Relaxed structures from a DFT study of Zn on Al's site near the interface of amorphous Al2O3 on amorphous In3GaZn2O8

They can include metastable forms and reference structures, such as a clean host or a free molecule. Learned potentials proposed many of the starting structures, and made any amorphous part.

A periodic cell (Al103Ga20In60O316Zn41, net moment 1 μB), relaxed in HSE06:
540
Lattice="11 11 0 -11 11 0 0 0 26.1985" pbc="T T T"
O 0.318 10.04 0.191
O 0.326 21.03 0.186
O -3.411 9.496 0.275
O 7.535 9.494 0.252
In -2.774 14.535 0.28
In -2.714 3.515 0.382
O 5.539 7.241 0.627
In 2.636 3.749 0.671
O -5.437 7.166 0.681
In 2.559 14.728 0.688
Zn 6.893 11.236 0.801
Zn 3.577 11.339 0.757
O -1.735 5.16 1.039
Zn -6.978 11.238 1.03
O -5.011 14.203 1.048
Ga -5.238 16.355 1.014
Ga -5.256 5.269 1.08
In 3.47 7.483 1.098
O 1.313 7.704 1.135
In -1.581 9.019 1.058
Zn -3.523 11.39 1.083
O -1.717 16.047 1.125
In 3.475 18.433 1.109
In -1.634 20.088 1.094
O 5.97 14.196 1.172
O 1.322 18.7 1.152
O 3.896 5.242 1.411
In 0.131 5.981 1.417
O 3.862 16.202 1.433
In 0.069 17.03 1.398
Zn 0.115 2.384 1.614
O -1.978 13.132 1.637
Zn -0.058 13.362 1.583
O -1.756 2.25 1.689
O 3.256 9.678 1.745
O -7.693 9.616 1.801
Zn 1.32 9.721 1.943
Zn -9.639 9.755 1.916
O 3.289 13.011 1.927
O -7.642 13.022 1.955
O 1.09 3.951 2.273
O -5.117 11.232 2.278
O 1.016 14.84 2.288
O -1.533 7.464 2.409
O 5.851 11.114 2.447
O -1.572 18.47 2.404
O -2.178 10.501 2.539
O 8.871 10.493 2.595
O -10.105 11.768 2.586
O 0.819 11.76 2.564
Zn -2.516 5.693 2.735
In -5.575 13.222 2.742
Zn -2.549 16.688 2.747
O -4.453 5.643 2.782
In 5.338 13.11 2.792
O -4.489 16.663 2.756
O -7.126 7.204 3.186
O 3.918 7.275 3.151
Zn 4.166 5.194 3.42
Zn 4.109 16.148 3.438
Zn -2.105 2.679 3.523
Ga -0.706 11.048 3.521
Ga 10.35 11.061 3.514
Ga -8.611 12.509 3.488
Ga 2.304 12.521 3.462
Zn -2.145 13.682 3.493
O 0.584 6.477 3.607
O 0.22 9.415 3.629
In 4.266 9.45 3.573
O 0.53 17.439 3.589
O 0.264 20.408 3.622
In -6.826 9.32 3.69
O 7.172 12.955 3.941
O -1.538 4.464 4.031
O -3.843 12.925 3.972
O -1.591 15.437 4.037
Ga -0.79 7.701 4.114
Ga -0.81 18.704 4.102
O -4.885 8.92 4.153
O 6.134 8.931 4.213
In -3.798 10.689 4.184
In 7.268 10.692 4.159
O -6.229 14.526 4.186
O 4.732 14.494 4.203
In 0.673 4.409 4.31
Zn 2.328 7.085 4.298
O -7.501 11.264 4.321
O 3.503 11.339 4.284
In 0.617 15.369 4.304
Zn 2.251 18.034 4.307
O -0.95 1.456 4.618
In -4.552 6.882 4.582
In 6.43 6.904 4.592
O -0.994 12.468 4.59
O 2.687 5.251 4.829
O 2.63 16.212 4.83
O 1.797 2.554 4.889
O 1.756 13.536 4.899
O -2.456 7.133 4.997
O -2.466 18.116 5
O 2.936 8.692 5.226
O -8.118 8.611 5.28
Zn 1.179 9.469 5.381
Zn 1.15 20.47 5.395
O -2.187 10.166 5.563
O 8.825 10.155 5.603
In -4.7 13.878 5.634
In 6.322 13.87 5.617
O -4.126 4.981 5.689
O -4.145 15.988 5.693
O -0.163 8.08 5.891
O -0.171 19.063 5.88
O -4.676 11.468 6.006
Zn 4.325 11.502 6.034
O 6.35 11.492 5.988
In -2.021 4.942 6.065
Zn -6.693 11.49 6.067
In -2.047 15.955 6.067
In 3.108 3.887 6.243
In 3.114 14.847 6.215
O 0.134 4.843 6.283
O -5.824 6.936 6.256
O 5.155 6.926 6.265
O 0.093 15.839 6.276
Zn 1.169 1.578 6.527
In -1.847 12.039 6.48
In 9.166 12.029 6.492
Zn 1.169 12.565 6.546
O -6.497 13.378 6.607
O 4.526 13.378 6.619
O -2.879 2.929 6.753
In -2.114 8.39 6.829
O -2.902 13.925 6.758
In -2.121 19.386 6.836
O -9.849 10.639 6.878
O 1.138 10.637 6.867
Zn 0.378 6.56 7.069
In -7.125 8.206 7.149
In 3.888 8.253 7.114
Zn 0.362 17.549 7.071
Zn -5.141 5.458 7.306
Zn -5.147 16.467 7.319
O -0.397 2.036 7.486
O -0.408 13.037 7.481
O -1.647 6.391 7.632
O -6.688 10.244 7.602
O 4.318 10.281 7.59
O -1.66 17.397 7.644
O 2.124 2.809 7.762
O 2.126 13.806 7.761
O 1.786 7.75 7.859
O 1.768 18.733 7.882
O -3.816 8.722 7.959
O 7.17 8.728 7.956
In -4.561 10.735 8.009
In 6.443 10.749 7.995
O 4.166 4.698 8.082
O 4.164 15.709 8.071
Ga 0.928 9.451 8.225
Ga 0.928 20.45 8.233
O -2.636 11.536 8.393
O 8.365 11.544 8.403
In -6.998 13.515 8.706
In 4.008 13.526 8.704
O -0.821 9.12 8.781
O -0.822 20.12 8.786
O -4.182 4.813 8.917
O -5.046 12.697 8.927
O 5.958 12.705 8.932
In -3.226 13.76 8.856
In 7.776 13.765 8.851
O -4.187 15.808 8.925
In 0.365 2.989 9.116
In 0.36 13.993 9.111
Zn -2.367 5.579 9.247
O -6.617 7.987 9.224
O 4.371 8.017 9.208
Zn -2.373 16.579 9.258
O -1.568 3.824 9.709
O -1.572 14.824 9.715
Zn 2.264 7.508 9.81
O -9.169 9.618 9.841
O 1.833 9.632 9.829
In 3.969 10.083 9.849
Zn 2.231 18.5 9.836
In -4.442 8.122 9.858
In 6.547 8.132 9.854
In -7.032 10.063 9.856
In 4.799 5.203 10.05
O -7.704 12.019 9.962
O 3.295 12.038 9.971
In 4.788 16.221 10.037
O -4.92 10.147 10.162
O 6.08 10.158 10.162
In -1.735 11.085 10.191
In 9.26 11.089 10.201
O -0.105 1.279 10.323
Ga -0.867 8.052 10.34
O -0.107 12.282 10.317
Ga -0.878 19.054 10.345
O 1.795 3.769 10.391
O -2.51 7.185 10.402
O 1.783 14.772 10.393
O -2.522 18.191 10.404
O 0.51 6.915 10.624
O 0.487 17.907 10.648
Zn -9.449 11.429 10.659
Zn 1.548 11.432 10.659
O -6.411 14.251 10.711
O 4.587 14.268 10.707
Zn -5.059 12.636 10.928
O -3.037 12.674 10.885
Zn 5.942 12.652 10.929
O 7.962 12.678 10.889
O 3.191 6.321 11.045
O -5.018 6.509 11.135
O 5.981 6.514 11.131
O 3.179 17.32 11.058
O -1.178 9.513 11.515
O -1.182 20.515 11.52
Ga -8.041 13.832 11.58
Ga 2.958 13.828 11.57
In 1.394 5.344 11.841
In -1.809 2.982 11.884
In -1.812 13.976 11.893
In 1.384 16.333 11.856
O -7.287 9.534 12.017
O 3.714 9.536 12.01
Zn -3.165 6.42 12.157
Zn -3.168 17.425 12.159
In -6.539 7.48 12.296
In 4.463 7.484 12.291
O -8.902 12.356 12.299
O 2.095 12.356 12.298
O -0.172 4.006 12.413
O -0.177 14.995 12.439
O -3.076 4.553 12.603
O -3.07 15.559 12.614
O -4.797 8.543 12.734
O 6.204 8.547 12.733
O -5.654 12.219 12.695
O 5.341 12.225 12.693
O 2.893 4.16 12.845
Zn -5.499 10.331 12.819
Zn 5.505 10.337 12.808
O 2.882 15.145 12.851
O -0.982 1.421 13.299
Ga -1.098 8.98 13.305
O -0.98 12.412 13.3
Ga -1.096 19.98 13.308
O -2.326 7.6 13.503
O -2.325 18.6 13.509
Ga 0.837 1.461 13.593
Ga 0.84 12.463 13.597
O 0.606 8.404 13.741
In -8.547 9.457 13.667
In 2.452 9.453 13.656
O 0.609 19.406 13.744
O 0.855 5.699 13.984
O 3.394 7.534 14.008
O 0.855 16.693 14
O 3.393 18.536 14.013
Al -0.061 4.24 14.136
Ga -5.096 13.044 14.211
Ga 5.898 13.047 14.21
O 5.671 14.89 14.249
Al -0.058 15.232 14.163
Al -3.487 4.226 14.288
O -5.328 14.887 14.255
Al -3.489 15.227 14.295
Zn 3.841 4.482 14.391
O -3.289 13.425 14.448
Zn 3.84 15.479 14.386
O 7.704 13.425 14.454
In -3.89 8.517 14.606
In 7.111 8.524 14.604
O -9.643 10.986 14.568
O 1.351 10.975 14.557
O 0.934 2.913 14.718
O -4.654 10.467 14.691
O 6.358 10.478 14.686
O 0.929 13.898 14.741
O -1.586 9.948 14.825
O 9.419 9.954 14.826
Al 0.728 7.104 14.946
O -1.574 4.517 14.999
O -1.572 15.507 15.034
Al 0.732 18.106 14.95
In -1.855 12.095 15.209
In 9.136 12.096 15.209
O -3.734 5.709 15.361
O -3.732 16.715 15.361
O -7.955 9.392 15.728
O 3.048 9.389 15.722
O 4.045 5.788 15.919
Al -2.038 5.967 15.946
O -0.814 7.266 15.859
Al -7.375 7.643 15.862
Al 3.625 7.643 15.857
O -5.746 12.587 15.934
O 5.249 12.586 15.934
O 4.041 16.779 15.916
O -0.81 18.276 15.861
O -5.392 7.689 15.954
O 5.611 7.701 15.954
Al -2.039 16.983 15.951
O 1.905 6.881 16.207
O 1.907 17.885 16.213
O 3.012 3.546 16.268
Al -1.247 8.975 16.308
Al 1.815 10.542 16.262
Al -9.182 10.551 16.279
Al -4.852 11.078 16.308
Al 6.152 11.083 16.304
O 3.007 14.539 16.283
Al -1.241 19.986 16.31
Al -5.241 5.866 16.403
Al 5.762 5.88 16.406
Al 1.208 2.664 16.473
Al 1.215 13.657 16.504
O -2.938 8.498 16.625
O 8.068 8.502 16.621
O -0.626 2.096 16.659
Al 2.375 5.206 16.707
O -0.624 13.084 16.684
Al 2.366 16.202 16.7
O -3.168 11.428 16.784
O 7.831 11.428 16.801
O 0.281 9.737 16.93
O -8.974 12.176 16.897
O 2.047 12.158 16.88
Al -6.456 13.894 16.949
O 0.276 20.752 16.942
Al 4.539 13.885 16.957
O 0.639 15.33 17.033
O 0.653 4.319 17.053
O -5.264 15.208 17.229
O 5.734 15.195 17.227
Al -1.23 3.579 17.428
O -5.517 9.862 17.399
O 5.489 9.871 17.399
Al -1.224 14.605 17.398
O -2.114 5.163 17.522
Al -4.48 8.29 17.495
Al 6.53 8.305 17.495
O -2.114 16.186 17.531
O -2.962 13.917 17.835
O -7.166 7.777 17.865
O 3.835 7.78 17.864
O 8.037 13.904 17.856
O -4.384 6.424 17.967
O -4.382 17.444 17.967
Al -3.74 4.479 18.119
Al -3.735 15.49 18.117
O -8.421 10.293 18.211
O 2.581 10.286 18.22
Al 4.076 9.432 18.345
Al -3.085 12.259 18.336
Al -6.93 9.43 18.352
Al 7.919 12.248 18.362
O -6.805 13.069 18.441
O 2.529 16.323 18.448
O 2.535 5.333 18.457
O 4.2 13.056 18.454
Al 0.825 9.646 18.669
Al -8.466 12.169 18.724
Al 2.538 12.16 18.71
Al 0.822 20.662 18.684
O 1.417 13.595 18.802
O 1.429 2.602 18.87
Al 2.682 17.986 18.94
Al 2.693 6.994 18.953
Al 1.086 4.403 19.084
O -4.54 11.642 19.136
Al 1.091 15.394 19.09
O 1.311 19.034 19.144
O -0.802 3.513 19.207
O 1.312 8.03 19.163
O -4.216 8.566 19.248
O 6.811 8.591 19.248
O 6.462 11.647 19.175
O -0.805 14.523 19.189
O -0.861 9.119 19.258
O -0.857 20.132 19.28
O 0.004 5.789 19.42
O -1.684 11.917 19.366
O 9.337 11.919 19.376
Al -0.122 12.879 19.541
O 0.027 16.782 19.453
Al -0.102 1.877 19.597
O -10.21 11.231 19.606
O 0.764 11.228 19.566
Al -3.811 6.839 19.697
Al -3.79 17.862 19.688
O -3.516 4.79 19.873
Al -0.356 7.468 19.902
Al -5.928 12.594 19.94
O -3.513 15.804 19.868
Al -0.341 18.475 19.904
Al -1.587 5.075 19.961
O -2.099 6.849 20.042
Al 5.064 12.595 19.971
Al -1.579 16.079 19.965
O -2.081 17.852 20.032
O -6.492 9.415 20.148
O 4.516 9.419 20.138
Al -1.528 10.381 20.248
Al -4.642 10.042 20.279
Al 6.367 10.05 20.294
Al 9.485 10.393 20.278
O -7.626 11.915 20.382
O 3.338 11.93 20.398
O 3.416 6.839 20.55
O 3.407 17.808 20.53
O 1.79 4.401 20.903
O -5.092 6.435 20.882
O 5.928 6.472 20.871
O -5.115 13.929 20.92
O 1.822 15.335 20.897
O -3.038 10.205 21.045
O 5.892 13.898 20.968
O 7.962 10.269 21.067
O 0.44 1.918 21.339
Al -6.213 7.807 21.286
Al 4.812 7.836 21.29
O 0.427 12.93 21.277
Al -4.889 15.724 21.316
Al 6.115 15.692 21.346
O 5.552 11.435 21.395
O -5.389 11.457 21.366
O 2.063 9.863 21.55
Al -7.218 10.548 21.491
Al 3.773 10.54 21.478
Al -10.049 11.209 21.547
Al 0.927 11.217 21.471
O -1.182 4.659 21.629
Al 2.928 5.553 21.645
O 0.142 7.45 21.614
O -8.919 9.852 21.597
O -1.2 15.651 21.642
Al 2.917 16.533 21.639
O 0.155 18.459 21.604
O -0.611 10.419 21.733
O 10.399 10.432 21.758
O -4.876 8.826 21.961
O 6.144 8.868 21.964
Al 1.375 3.155 22.081
Al 1.344 14.134 22.093
O 4.369 4.667 22.202
Al -4.546 12.81 22.242
O 4.336 15.617 22.22
Al 6.475 12.762 22.303
Al 1.69 8.181 22.379
Al 1.683 19.158 22.41
Al 0.096 5.774 22.511
Al 0.077 16.791 22.522
O -7.405 8.189 22.605
O 3.607 8.307 22.583
Al -3.456 9.541 22.618
Al 7.541 9.633 22.653
O -2.868 13.266 22.718
O 8.133 13.343 22.723
O 1.871 6.343 22.815
O -3.839 15.879 22.827
O 1.848 17.3 22.805
O -3.838 4.892 22.859
O -8.22 13.538 22.918
Al -2.174 4.152 23.016
O 2.731 13.458 23.023
Al -2.215 15.081 22.984
O -6.931 10.813 23.242
O 0.613 4.086 23.328
O 3.946 10.963 23.289
O 0.602 15.067 23.339
O -2.045 8.848 23.428
Al -0.587 9.954 23.409
O 0.985 11.444 23.43
O 8.955 8.96 23.469
Al -6.869 14.462 23.496
Al 4.106 14.451 23.539
Al -0.553 21.024 23.453
O -3.94 11 23.608
O 7.011 11.134 23.578
O -10.077 11.337 23.56
O -1.24 5.878 23.739
O 5.548 13.425 23.7
O -5.414 13.456 23.663
O -1.192 16.984 23.74
O 0.731 8.816 23.85
Al 2.613 11.899 23.882
O 0.677 19.741 23.876
Zn -8.242 11.928 23.983
O 4.992 6.481 24.105
O -6.058 6.377 24.185
Al -6.887 7.87 24.238
Al 4.112 7.937 24.211
Al -2.645 12.253 24.194
Al -4.448 16.827 24.221
Al -4.486 5.763 24.282
Al -5.588 10.716 24.339
Al 5.376 10.849 24.332
Al 8.452 12.473 24.256
Al -1.804 7.357 24.411
Al -1.77 18.447 24.401
O -1.22 11.255 24.539
O -1.632 3.36 24.635
O 9.733 11.315 24.618
O -1.69 14.507 24.617
O 5.338 9.148 24.804
O -3.477 18.208 24.799
O -3.484 7.117 24.889
O -5.635 9.038 24.859
Al 0.109 3.803 24.959
Al 0.041 14.841 24.968
Al 0.437 0.561 25.325
O 2.788 8.058 25.349
Al 0.478 11.584 25.321
O -7.005 14.393 25.287
O 3.974 14.397 25.324
O 2.785 19.053 25.37
O -4.408 4.603 25.616
Al 0.992 8.395 25.608
O 2.297 11.632 25.553
O -3.579 12.743 25.619
Al -5.383 13.47 25.562
Al 5.658 13.612 25.612
O -4.342 15.78 25.625
Al 0.973 19.37 25.631
O -5.951 11.758 25.701
O 7.417 12.811 25.668
O 0.553 2.272 25.838
O -0.751 7.734 25.762
Al 6.503 8.258 25.8
O 5.153 11.78 25.831
O 0.346 13.289 25.842
O -0.796 18.752 25.84
Al -4.462 8.229 25.898
O -8.726 11.612 25.852
O 1.035 4.891 25.989
O 1.003 15.903 26.007
